Calculations on Lu substituting for Bi in La2BiO2 in I4/mmm (1 in 5) with r2SCAN yield a mean distance between the dopant and its 20 nearest neighbours of 3.886 angstrom and a ΔV_atom/V_atom of 4.913 %.